Computed values

Within optB88-vdW//rev-vdW-DF2, the reaction Ni(CH2CHCH2)(Cp)* → Ni(CH2CCH2)(Cp)* + H* on Ni-terminated δ-Ni2Si(100) (axes b < a < c) precovered with 2.9 N(CH3)2 per nm² (in-plane cell area 1.05 nm²) (remark: the same calculation in rev-vdW-DF2 missed its lab check on clean surfaces' barriers; the layer rearranges into a higher form than its reference, and a lower one may exist; it binds differently on the clean surface) is found to have an energy of the transition state less that on the clean surface, both relative to the gas of 1.45 eV. A Cl atom (bonded to Si) of intact adsorbed SiH3Cl on clean (001) face of TiSi2 in the C54 structure (surface concentration Γ = 0.64 nm⁻²) was studied in RPBE ΔSCF on r2SCAN+rVV10 geometries (remark: its lab check passed, but had no case like this; the thin slab distorts; the surface is metastable, as it has a lower form; at best metastable, as a reacted form is lower), where its core-level Cl 2p3/2 binding energy (from the Fermi level, calibrated to one measured line) equals 198.74 eV. GaN with dual cation substitution by Mg (25%) and W (8.33%) in the layered-hexagonal (h-BN-type) phase, layers held planar (fully relaxed, single Ga32Mg12W4N48 SQS) was studied in r2SCAN+rVV10, where its effective coordination number of Ga equals 3.8, its mean bond length of Ga equals 1.965 Å, its effective coordination number of W equals 4.2, its mean bond length of W equals 1.923 Å, its effective coordination number of Mg equals 4.4 and its mean bond length of Mg equals 2.102 Å. Within ωB97M-V with measured sublimation enthalpies and rev-vdW-DF2's formation energy of the solid, the reaction 6 AlH3(N(CH3)3)(g) + RuO4(g) → RuAl6(s) + 6 N(CH3)3(g) + 5 H2(g) + 4 H2O(g) (remark: this method missed its lab check) is found to have a reaction enthalpy at 298 K of -10.88 eV. W_Mo at the (211) twin boundary in C11b MoSi2 (solute coverage of one atom per 0.85 nm²) was studied in RPBE (remark: not checked against measurements), where its segregation energy from a substitutional site in bulk MoSi2 (negative if bound) (most stable site) equals 0.00 eV. Within PBEsol on HSE06 geometries, Al on Si's site in ZrSiO4 in I41/amd (charge +1, spin 1, about C2 symmetry) (remark: a lower, rearranged state exists; not a gapped ground state in this method) is found to have a net spin on all the Al atoms of -0.01 electrons, a net spin on all the O atoms of 2.07 electrons, a net spin on all the Si atoms of -0.01 electrons and a net spin on all the Zr atoms of -0.05 electrons. Within r2SCAN, a missing tungsten atom next to interstitial hydrogen (v_W–H_i) in 2H-WSe2 (2H phase, at the experimental lattice parameters, q = +1) (remark: such values missed their lab check, which had only other elements; the ground state's spin is unsure) is found to have an initial-state W 4f binding-energy shift from the perfect crystal (mean over 2 atoms 3.9 Å from the defect's centre) of 0.51 eV, an initial-state Se 3d binding-energy shift from the perfect crystal (mean over 2 atoms 4.1 Å from the defect's centre) of 0.19 eV, an initial-state Se 3d binding-energy shift from the perfect crystal (one atom 4.3 Å from the defect's centre) of -0.33 eV, an initial-state Se 3d binding-energy shift from the perfect crystal (one atom 4.4 Å from the defect's centre) of -0.39 eV and an initial-state W 4f binding-energy shift from the perfect crystal (mean over 2 atoms 4.9 Å from the defect's centre) of 0.50 eV. A Ga atom (with a share of the trapped electrons; neighbours O at 1.87, 1.92 and 1.93 Å; nearest metal Ga at 2.64 Å; 1.58 Å from the defect) at an O vacancy (charge 0; the missing O was bonded to 3 Ga; nearest metals Ga at 1.6 Å, Ga at 1.7 Å, Ga at 2.4 Å, Zn at 3.0 Å and Zn at 3.4 Å) in amorphous GaZnO_x (Ga/Zn = 1/1) was studied in r2SCAN (remark: a learned potential made the glass), where its gain of s electrons in the atom's sphere (relative to the same atom without the defect) equals 0.08. Within transition-state theory on PBEsol, a single Zn adatom at a B step (with a triangular microfacet) of Pd(111) (remark: the same calculation in r2SCAN+rVV10 missed its lab check on barriers; the program warned about an electronic state; only a scale, as the barrier is under 3 kT) is found to have a rate per path of hopping on the terrace (250 °C) of 1.4e+11 s⁻¹ and a rate per path of hopping on the terrace (400 °C) of 2.5e+11 s⁻¹. the gas-phase oxidative-addition pathway from RhH(CO)3 + N2H4 to RhH(NH2)2(CO)3 was studied in CCSD(T)//ωB97X-D3(BJ) (remark: the same calculation in ωB97M-V missed its lab check on transition metals' reaction enthalpies), where its reaction enthalpy at 298 K equals -21.8 kJ/mol. Within HISS, Na on C's site in C in Fd-3m (net spin 1 μB at charge -2 and 0 μB at charge -3) (remark: an unsure charge correction; other motions may carry the capture; such barriers missed their lab check, and real ones can be far lower) is found to have a Marcus capture barrier (electron capture at charge -2) of 0.56 eV. Arsenic incorporated on the oxygen sublattice (As_O) in baddeleyite (ZrO2) (O site with 3 Zr ligands, mean bond length 2.09 Å, net spin moment 1 μB when the charge is +2 and 0 μB when it is +1) was studied in HISS (remark: it has rearranged away from the named sites; one charge is never the lowest (negative U); such values missed their lab check), where its relaxation energy (charge +2, from the geometry of charge +1) equals 1.15 eV, its Huang Rhys factor (charge +2, from the geometry of charge +1) equals 27, its effective phonon energy (charge +2, along the +2/+1 configuration coordinate) equals 37 meV, its relaxation energy (charge +1, from the geometry of charge +2) equals 0.98 eV, its Huang Rhys factor (charge +1, from the geometry of charge +2) equals 31 and its effective phonon energy (charge +1, along the +2/+1 configuration coordinate) equals 26 meV. Rh migration by the vacancy mechanism in TiAl3 in I4/mmm (starting from Rh on Al's site and a vacancy of Al, whose lowest pair has Rh moved to Ti's site) was studied in optB86b-vdW on r2SCAN geometries (remark: not checked against measurements; activation energies built on it missed their lab check), where its migration barrier (within the (001) plane) equals 1.36 eV, its upper bound on the migration barrier (in all three dimensions) equals 1.90 eV and its top of the highest hop in which the guest moves (above the lowest guest-vacancy pair) equals 1.36 eV. the bimolecular gas-phase addition step HBr + MoOCl4 → Mo(OH)BrCl4 was studied in PBE0-D3(BJ)//ωB97X-D3(BJ) (remark: not checked against measurements), where its reaction enthalpy at 298 K equals 61.5 kJ/mol. Within r2SCAN+rVV10 + harmonic transition-state theory on rescaled r2SCAN geometries and vibrations, Ar_i migration in WC in No. 187 (Ar on the C site with that C atom displaced, slowest direction (nearly isotropic)) (remark: not checked against measurements; the small cell strains the interstitial, raising its energy; the small cell strains the saddle, raising its energy; most of the impurity would be trapped at vacancies, so a measured diffusivity would be lower) is found to have a log10 of the diffusivity in m²/s (100 °C) of -47.1, a log10 of the diffusivity in m²/s (400 °C) of -29.3, a log10 of the diffusivity in m²/s (800 °C) of -21.0, an activation energy of diffusion (Arrhenius slope at 400 °C) of 2.97 eV and a log10 of the diffusion prefactor D0 in m²/s (400 °C) of -7.0. Within LDA + Landauer transport, the (31-44) twin interface in hcp Ti (remark: the same calculation in r2SCAN missed its lab check; its magnetic state is unsure) is found to have a specific resistance of 2.25 fΩ m², a mean electron reflection probability of 59.5 % and a Landauer conductance per area of 0.2642 ×10¹⁵ S/m². A Ga atom (bonded to 4 O; 2.70 Å from the defect) at interstitial H (charge -1; as H on metal; nearest metals In at 1.8 Å, In at 2.2 Å, Ga at 2.7 Å, Zn at 2.8 Å and Ga at 2.9 Å) in amorphous mixed oxide of indium, gallium and zinc in the atomic proportions 2:1:2 was studied in r2SCAN (remark: such values missed their lab check; a learned potential made the glass; usually not the lowest form at this charge), where its quadrupole coupling C_Q of ⁷¹Ga equals 21.1 MHz and its field-gradient asymmetry η equals 0.54. Molybdenum incorporated on the titanium sublattice (Mo_Ti) in antiferrodistortive SrTiO3 (charge +1, spin 1/2, about C1 symmetry, nucleus: Ti with 6 O at 1.89 to 2.02 Å, 3.92 Å from the atom with the most spin) was studied in PBEsol on HSE06 geometries (remark: some of the distortion may be the host's own), where its net spin on the atom (in its Voronoi cell) equals 0.058 electrons. Substitutional Nb on the Si site at a pure-edge threading dislocation (b = a) in SiC in No. 186 (4H, Burgers vector b = 1/3⟨11-20⟩, dislocation line ∥ [0001], (1-100) glide plane, most stable core found, one defect every 10.1 Å along the dislocation) was studied in dielectric-dependent r2SCAN hybrid on r2SCAN geometries (remark: the same calculation in r2SCAN missed its lab check in Si; may not be converged with the cell's size; a better reconstructed core would probably bind less), where its binding energy to the dislocation (positive if they attract, Fermi level at mid-gap, charge 0 at the core and +1 in the bulk) equals 3.80 eV. Within optB88-vdW on rev-vdW-DF2 geometries, an ordered monolayer of the phosphonic acid C6H2F5O3P (R-PO(OH)2 → RPO3H* + ½ H2, R = pentafluorophenyl) on bare RuAl(110) (remark: not checked against measurements; r2SCAN+rVV10's magnetism here may be an artefact; a small difference, which magnifies errors) is found to have a reaction energy per added molecule (on going from 2.66 to 3.19 per nm², negative if favourable) of -3.9 eV and a reaction energy per added molecule (on going from 3.19 to 3.99 per nm², negative if favourable) of -3.0 eV. Within HSE06, Ta on Ge's site in Ge4SeS3 in P-1 (an ordered alloy, on the 2i site with 3 S neighbours at a mean 2.44 Å) (remark: spin-orbit coupling matters here, and is left out; less sure for a partly filled d or f shell; a charge may not be stable) is found to have a transition level above valence band (+3/+2) of 0.10 eV, a transition level below conduction band (+3/+2) of 1.54 eV, a transition level above valence band (-1/-2) of 1.51 eV and a transition level below conduction band (-1/-2) of 0.13 eV. An O atom (bonded to 1 In, 2 Ga and 1 Zn at 1.86 to 2.15 Å) in amorphous mixed oxide of indium, gallium and zinc in the atomic proportions 4:1:1 (quenched, defect-free, sample ID 6) was studied in LAK on r2SCAN geometries (remark: such values missed their lab check; a learned potential made the glass), where its quadrupole coupling C_Q of ¹⁷O equals -1.84 MHz. Phosphorus incorporated on the indium sublattice (P_In) in InAl3As4 in No. 215 (alloy with an ordered atomic arrangement) was studied in r2SCAN, where its Bader charge of the P atom (defect charge +2) equals -0.10 e, its Bader charge of the P atom (defect charge +1) equals -0.01 e, its Bader charge of the P atom (defect charge 0) equals 0.06 e and its Bader charge of the P atom (defect charge -1) equals -0.23 e. Within HSE06, beryllium at a substitutional site (Be_Si) in Si (charge -1, spin 1/2, about Cs symmetry, nucleus: Si with 1 Be at 2.21 Å and 3 Si at 2.35 to 2.38 Å, 3.64 Å from the atom with the most spin, mean of 2 alike) (remark: probably depends on the cell's size; the isotropic part lacks core polarization) is found to have an isotropic ²⁹Si hyperfine coupling a of -9.74 MHz and an axial ²⁹Si hyperfine coupling b (A∥ = a + 2b) of -4.06 MHz.